DFT results

| Compound | Space group | Functional | Remark | Energy of mixing from Sn2Si3 and C2Si3 in the Cm structure [meV/atom] |
|---|---|---|---|---|
| SnCSi₃ | No. 8 | HSE06 | doubtful: the cell and its end members may not have kept one structure | -10.80 |